DFT results

HSE06+D3(BJ) run on S8SnTaV2 (space group No. 10) finished: net spin moment = 0.25 Bohr magnetons per atom
PBEsol+DMFT run on cubic perovskite BaNbO3 (space group Pm-3m) finished: long-time d-shell moment in the paramagnet (maximum over sites) = 0.194 Bohr magnetons, maximum short-time (τ = 0) d-shell moment = 1.488 Bohr magnetons
DFT-HSE06 run on NbRh (space group No. 11) finished: density of electronic states g(E) within roughly 0.2 eV on either side of the Fermi level = 0.550 states/eV per atom, average vF = 5.964 10⁵ m/s
DFT-r2SCAN run on NiPt7 (space group No. 225), Fe(Ni) defect, 1/4 substitution (remark: doubtful) finished: energy of substitution = -1.07 eV
MACE-MPA-0 (machine-learned potential) run on L21 AlNbRu2, Pd(Al) defect, 1/8 substitution finished: energy of substitution = 2.48 eV
DFT-HSE06 run on KRbLi2Te2 (space group P4mm) finished: Debye temperature from elastic constants = 191.8 K
DFT (LDA) run on GdP (space group No. 225) finished: net spin moment = 3.50 Bohr magnetons per atom
DFT-r2SCAN run on Cd5Te6Zn (space group No. 6), neutral H(i) defect, 24-atom simulation cell finished: calculated largest energy gap near the Fermi level = 0.766 eV, calculated energy separation between the highest filled and lowest empty states = 0.000 eV
r²SCAN+rVV10 run on Mo2Si6Ta(100) slab (space group No. 12), 17.8 Å thick (remark: doubtful: it includes the strain energy of another functional's geometry) finished: surface energy γ = 2.73 J m-2
r²SCAN+SOC run on KIrSe2 (space group R-3m) finished: reciprocal of the direction-averaged inverse hole effective mass = 0.928 m_e
DFT-r2SCAN run on AlB2-type YB2 (space group P6/mmm) finished: formation energy per atom = -0.64 eV per atom
TASK run on AuInMg(110) slab (space group No. 216), 4.5 Å thick (remark: doubtful) finished: WF = 3.65 eV
DFT-PBEsol run on Ag3Co4Ir(11-20) slab (space group No. 156), 4.0 Å thick finished: surface energy γ = 1.97 J m-2
r²SCAN+D3(BJ)-ATM run on C6Hf3NbTa2 (space group No. 2), neutral V(Ta) defect, 24-site supercell, all Δμ = 0 relative to the elemental phases (remark: doubtful: it includes the strain energy of another functional's geometry) finished: defect formation energy = 6.89 eV
DFT-HSE06 run on CuLa4Mg(110) slab (space group No. 123), 10.4 Å thick (remark: doubtful: it includes the strain energy of another functional's geometry) finished: surface energy γ = 0.75 J m-2
HSE12s run on BaCaGe2Ni4 (space group No. 187) finished: density of electronic states g(E) within roughly 0.2 eV on either side of the Fermi level = 0.540 states/eV per atom
DFT-r2SCAN run on La3Ti2N6, (101) film, about 8 Å thick (on the ordered crystal's own axes), with Cr for the outermost Ti finished: VBM depth below vacuum = 3.74 eV
DFT (LDA) run on CaSiZn (space group No. 194), neutral V(Si) defect, 24-site supercell, all Δμ = 0 relative to the elemental phases finished: defect formation energy = 2.21 eV
DFT-r2SCAN run on Mo3NS5Se6Ta3, sheet, well-separated dopants (remark: doubtful) finished: WF = 5.96 eV
DFT-PBEsol run on RbF2 (space group I4/mmm), Cs substituting for Rb, 1 in 8 finished: density of electronic states g(E) within roughly 0.4 eV on either side of the Fermi level = 0.751 states/eV per atom
DFT-r2SCAN run on Nb3TiC2Ge2 (space group P3m1), (11-20) surface, 6.3 Å film finished: surface energy γ = 2.31 J m-2
DFT-r2SCAN run on CuGa2Te4 (space group No. 111) finished: volume per atom = 29.5 Å3/atom
rev-vdW-DF2 run on GeNb2 (space group No. 140), Ti(Nb) defect, 1/16 substitution (remark: doubtful: it includes the strain energy of another functional's geometry) finished: energy of substitution = -0.42 eV
DFT-r2SCAN run on HfO6Sr4 (space group No. 167), neutral H(i) defect, 44-site supercell, all Δμ = 0 relative to the elemental phases finished: defect formation energy = 2.50 eV